Calculated properties

compound & system & lab value & theory & work function Φ [eV] \\
\hline
rutile-type WO$_{2}$ & (001) surface plane, 5.4 Å thick & WO2 (P21/c): work function = 4.95 eV & PBE & 3.79 \\
orthorhombic Co$_{2}$Si & (100) surface plane, 4.9 Å thick & - & PBE & 4.60 \\